Computed values

oxygen vacancy near the a-Al₂O₃/a-SiO₂ interface, 6.1 Å into the amorphous SiO2 from interface 1, total charge 0, reaction: among the atoms of Si-Si + a free H atom, a step that forms Si-H | RPBE (remark: one path at one site in one model; may include a change elsewhere in the stack; not checked against measurements) | energy of the final state relative to the neutral site alone and an isolated H atom -3.03 eV